First-principles data

formula & space group & case & method & remark & result \\
\hline
reaction MoCp2* → Mo(cyclo[CCHCHCHCH])(Cp)* + H* on Mo/Si-terminated tetragonal MoSi2(110) & - & - & optB88-vdW//rev-vdW-DF2 & the same calculation in rev-vdW-DF2 missed its lab check & activation barrier from the adsorbed reactant 0.41 eV \\
wurtzite GaN & - & N on the Ga site (NGa), charge -2, spin 1, about C1 symmetry, nucleus: N with 1 N at 1.27 Å and 1 Ga at 1.91 Å, part of the defect and with the most spin & r²SCAN on HSE06 geometries & the state is in doubt; the ground state is unsure & quadrupole coupling eQVzz/h of ¹⁴N -0.68 MHz; net spin on the atom (in its Voronoi cell) 1.021 electrons \\
β-Si3N4(0001) termination carrying 6.0 OH + 6.0 NH per nm² & - & surface O atom (bonded to Si; accepting 3 H bonds from N; level with the adsorbate-free surface's top heavy atom) beside reacted Ta(NMe2)5 (turned into C10H31N5Ta (with H from the slab, with no bond to the surface)), coverage 0.67 × 10¹⁴ cm⁻² & r²SCAN on r²SCAN+rVV10 geometries & the surface is metastable, as it has a lower form; other products may be lower & Bader charge of O (ground state) -1.53 e; Bader charge of O (with the core hole, counting its charge) -0.88 e \\
MgZnO2 in space group Pmc2₁ with 3.12% Mo substitution on the Mg sublattice, 6.6×10²⁰ cm⁻³ & - & ordered alloy, periodic array of neutral dopants, at the undoped r2SCAN lattice, site symmetry 1, no spin-orbit coupling & TASK on r²SCAN geometries & not checked against measurements; another form is close in energy, and other methods may prefer it; dopant states pin the Fermi level, so the carrier count is an estimate & dopant scattering potential for electrons (rms matrix element times cell volume, between states 0.56 Å⁻¹ apart and 0.78 eV from the band edge) 60 eV Å³ \\
first intermediate (IM1) of the aqueous Hf(OH)3-OHf(OH)3 + HF reaction (Hf–O cleavage, HfO2 cluster model) & - & 1 further explicit water, etchant at 1 mol/L, a path on which the metal first binds the new group; at this point: with the bond whole and a new group other than water on the metal & B3LYP-D4/C-PCM & - & Hf-O distance (bond to the leaving group) 2.035 Å; Hf-F distance (new bond) 2.028 Å; angle between the new bond and the bond to the leaving group 157 degrees \\
clean TaC(100) surface with an adsorbed Bi_4 cluster & - & most stable configuration found, no reaction with the surface & r²SCAN+rVV10 & this method missed its lab check & binding energy per atom against isolated adatoms (positive if bound) -0.20 eV; energy to detach one atom as an isolated adatom -0.10 eV; binding energy per atom against free atoms (positive if bound) 2.72 eV; energy to split into adsorbed clusters of 2 and 2 atoms -0.17 eV \\
amorphous ZrO2 & - & reaction Zr-O + HBr → Zr-Br + H-O of one molecule with one Zr-O bond, at one 2.18 Å bond picked as typical, with the attacked Zr bonded to 7 O, and the leaving O to 3 Zr at angles of 102° and 103° to the bond & r²SCAN+rVV10 & a learned potential made the glass; other bonds change too & zero-point correction to the energy of the molecule beside the bond before it reacts (relative to the free gas and the empty glass) 0.10 eV \\
Si3H8* dissociating into SiH3SiH2SiH2* and H* on Ru/Si-terminated RuSi (CsCl type) (110) precovered with 2.1 trimethylenemethane per square nanometre & - & 0.97 nm² cell, tmm: trimethylenemethane & harmonic transition-state theory on r²SCAN+rVV10//rev-vdW-DF2 & the same calculation in rev-vdW-DF2 missed its lab check on clean surfaces' barriers; the surface itself rearranges; an adsorbate has partly split & log10 of the backward rate constant in s⁻¹ (300 °C, per site at unit coverages) -0.2 \\
gaseous TiCl2(OMe)2 & - & name: dichlorodimethoxotitanium & CCSD(T)//ωB97X-D3(BJ) & not checked against measurements & vertical ionization energy 10.80 eV; adiabatic ionization energy 10.12 eV; vertical electron affinity 0.70 eV; adiabatic electron affinity 1.47 eV \\
nonpolar orthorhombic Pbcn polymorph of HfO2 at cation fractions of 12.5% Al and 6.25% Mo & - & fully relaxed, single Hf26Al4Mo2O64 SQS & HSE06 on r²SCAN+rVV10 geometries & not checked against measurements & theoretical band gap (counting any defect levels) 3.18 eV \\
the gas-phase dissociation NbCl4(OtBu) → NbCl4 + OtBu & - & - & B2GP-PLYP-D3(BJ)//ωB97X-D3(BJ) & not checked against measurements & bond dissociation energy at 0 K 3.73 eV \\
oxygen interstitial defect in a-In-Zn-O, In/Zn = 1/5 & - & site adopting a peroxide structure at charge 0, where one O sits 2.16 and 2.21 Å from two In and the other 1.97 and 2.00 Å from two Zn, electron chemical potential at the CBM, energies relative to ½O2 & HSE06 (relaxed in HSE06) & a learned potential made the glass; not checked against measurements, and a related check on crystals missed; one site in one model; includes a lasting rearrangement of the glass; a lower form of another sort isn't counted & formation energy (charge -1) 0.01 eV \\
ferroelectric TaLiO3 & R3c & interstitial As (As_i) & r²SCAN with HSE06 band edges & a lower state may be missing; an unsure finite-size correction; the host's gap is unsure; the guest may have taken a host atom's site & transition level above valence band (+5/+3) 2.90 eV; transition level below conduction band (+5/+3) 2.53 eV \\
diffusion of the pair of substitutional Cu and a vacancy on Ni sites along the Σ5 (310)[001] symmetric tilt grain boundary in CsCl-type NiAl & - & - & RPBE & not checked against measurements; a lower path may exist & migration barrier (along [001]) 1.25 eV; migration barrier (along [1-30]) 2.77 eV; migration barrier in the easiest direction minus the bulk's -1.15 eV; migration barrier in the easiest direction minus the bulk's, plus the segregation energy -1.62 eV \\
gas-phase abstraction Ni(N,N,N',N'-tetramethylethylenediamine)Cl2 + NH2 → Ni(CH3N(CH3)CH2CHN(CH3)CH3)Cl2 + NH3 & - & tmeda: tetramethylethylenediamine & ωB97M-V//ωB97X-D3(BJ) & this method missed its lab check on transition metals' reaction enthalpies; spin-contaminated & reaction enthalpy at 298 K -72.0 kJ/mol; Gibbs energy of reaction at 100 °C and 1 bar -77.6 kJ/mol; Gibbs energy of reaction at 200 °C and 1 bar -78.7 kJ/mol; Gibbs energy of reaction at 300 °C and 1 bar -79.7 kJ/mol; Gibbs energy of reaction at 400 °C and 1 bar -80.6 kJ/mol \\
single Re adatom on clean AlN(10-10) & - & - & DFT (PBEsol) & the same calculation in r2SCAN+rVV10 missed its lab check on metal adatoms; functionals disagree on its spin & adsorption energy from the free atom (negative if bound) -3.406 eV \\
layered hexagonal (held flat) ZnO with Cd on 8.33% of the cation sites & - & clamped to the wurtzite phase's (0001) plane at +2% biaxial strain, one quasi-random Zn44Cd4O48 cell & r²SCAN+rVV10 & - & mean Bader charge of Zn 1.31 e; mean Bader charge of Cd 1.23 e; mean Bader charge of O -1.30 e \\
rhombohedral InSe & - & interstitial Co (Co_i) & r²SCAN+rVV10 with HSE06 band edges & a lower state may be missing; less sure for a partly filled d or f shell; a charge may not be stable & transition level above valence band (+2/+1) 0.02 eV; transition level below conduction band (+2/+1) 1.14 eV \\
shorted capacitor of wurtzite Al0.67Sc0.33N (0001) on Pt(111) and under Ti(0001) & - & 8 cation planes thick, ordered alloy with zigzag chains of the rarer cation, fcc Pt and hcp Ti strained to fit the film, single domain, polarized toward the top interface & RPBE on r²SCAN+rVV10 geometries & not checked against measurements; an electrode reconstructed; an interface reacted & out-of-plane electric field in the film (negative if it opposes the polarization) -3.3 MV/cm \\
interstitial H in amorphous In-Ga-Sn-Zn oxide (In:Ga:Sn:Zn = 2:1:1:2) & - & sample #3, 145 atoms & HSE06 + transition-state theory with r²SCAN prefactors & a learned potential made the glass; the activation energy is too high, to judge by measurements on In-Ga-Zn oxides & activation energy of the defect's diffusivity (charge +1, 100 to 400 °C) 0.97 eV; log10 of the diffusivity's Arrhenius prefactor in cm²/s (charge +1, 100 to 400 °C) -1.6 \\
β-Ga2O3 & C2/m & Mg on Ga's site next to Zn on Ga's site, charge 0, spin 1, on the Ga site with 4 O at a mean 1.84 Å and the Ga site with 6 O at a mean 2.00 Å, about C1 symmetry, nucleus: Mg with 6 O at 2.01 to 2.13 Å, part of the defect, 2.07 Å from the atom with the most spin & r²SCAN on HSE06 geometries & the ground state is unsure & quadrupole coupling eQVzz/h of ²⁵Mg -3.92 MHz; net spin on the atom (in its Voronoi cell) -0.004 electrons \\
SiHCH2CHCH2(ads) → CH2CHCH2(ads) + SiH(ads) on NiSi(010) (Ni–Si termination, axis order b < a < c) & - & - & rev-vdW-DF2 & this method missed its lab check & activation barrier from the adsorbed reactant 0.92 eV \\
reaction Cu(acac)2(g) → Cu(s) + 9/2 C(s) + 2 CO2(g) + 7/2 CH4(g) & - & acac: acetylacetonate & RPBE//rev-vdW-DF2 & this method missed its lab check, putting depositions too far uphill & electronic reaction energy -3.61 eV; reaction free energy with each gas at 1 bar (200 °C) -6.57 eV; reaction free energy with each gas at 1 bar (300 °C) -7.13 eV; reaction free energy with each gas at 1 bar (400 °C) -7.67 eV \\
rutile SnO2 & P42/mnm & Nb–N defect pair (NbSn–NO), most favourable atomic arrangement for each defect charge & DFT (r2SCAN) & the pair may not be bound; not checked against measurements & relaxation volume (charge +1, Fermi level at the valence band top) 1.1 Å³; relaxation volume (charge +1, Fermi level at the conduction band bottom) 9.7 Å³ \\
HfZrO4 & Pc & C on O's site next to Sr on Hf's site, an ordered alloy, in its lowest form at each charge & hybrid DFT (HSE06) & the supercell may bias an open shell's anisotropy; its two charges lie on unlike sites or axes; a charge isn't stable at this strain; not checked against measurements & transition level above the valence band top at +2% biaxial strain in the (001) plane (-1/-2) 3.557 eV \\
Si2N2O & Cmc21 & P on Si's site next to interstitial H, in its lowest form at each charge & DD-r²SCAN & not checked against measurements & lowest principal value of the elastic dipole (positive if it expands the crystal) (charge 0) -6.3 eV; middle principal value of the elastic dipole (positive if it expands the crystal) (charge 0) -2.3 eV; highest principal value of the elastic dipole (positive if it expands the crystal) (charge 0) 3.1 eV \\
Ta2Si & I4/mcm & freestanding [001]-oriented nanowire, 0.98 nm in diameter,, periodic Ta16Si8 cell of 24 atoms, current parallel to the wire, at 300 K & DFT (r2SCAN) & not checked against measurements; partly reconstructed from the ideal cut; magnetic here, unlike the bulk, perhaps spuriously; functionals differ widely on its moments & ballistic conductance (Fermi level shifted by -0.2 eV) 3.25 G₀; ballistic conductance (Fermi level shifted by -0.1 eV) 2.38 G₀; ballistic conductance (Fermi level shifted by +0.1 eV) 2.58 G₀; ballistic conductance (Fermi level shifted by +0.2 eV) 2.71 G₀ \\
reactant complex of the gas-phase silylation Ru(CH2CHCH2)2(cod) + Si2H6 → Ru(CH2CHCH2)(SiH3)(cod) + SiH3CH2CHCH2 & - & singlet; cod: 1,5-cyclooctadiene & ωB97M-V//ωB97X-D3(BJ) & not checked against measurements & enthalpy at 298 K relative to the separated reactants 35.8 kJ/mol \\
(Sr, Ge)-codoped w-AlN with Sr on 4.17% and Ge on 4.17% of cation sites & - & fully relaxed, one Al44Sr2Ge2N48 SQS, uniform switching through the layered hexagonal (P6_3/mmc) structure & DFT-LDA & not checked against measurements & switching barrier 242.4 meV per formula unit; energy of the reversed state relative to the start, with the dopants left in place 5.1 meV per formula unit; spontaneous polarization (half the charge switched along c) 133.3 μC/cm² \\
slab model of the monoclinic HfO2 (-111) surface (P21/c, free-standing, 6 cation layers) & - & bare, doped with 2 N for O and 1 O vacancy per 44 Å² cell, dopants in the second cation layer & r²SCAN+rVV10 & not checked against measurements; includes a move of the O vacancy to the surface & shortest distance from N to N 3.31 Å; shortest distance from N to O vacancy 2.96 Å; mean change in the bond vectors far from the dopants 0.05 Å \\
antipolar orthorhombic (Pbca) HfO2 with Eu on 12.5% of the cation sites and compensating vacancies on 3.12% of the O sites & - & stress-free, one quasi-random Hf28Eu4O62 cell & r²SCAN+rVV10 & not checked against measurements & energy relative to the polar Pca21 phase -3.8 meV per formula unit \\
layered hexagonal AlN alloyed with Zn and Ti (16.7% and 16.7% of the cation sublattice, respectively), flat layers imposed & - & +3% biaxial strain relative to the wurtzite phase's (0001) plane, one Al32Zn8Ti8N48 SQS cell & r²SCAN+rVV10 & - & mean Bader charge of Al 2.52 e; mean Bader charge of Zn 1.15 e; mean Bader charge of Ti 2.05 e; mean Bader charge of N -2.21 e \\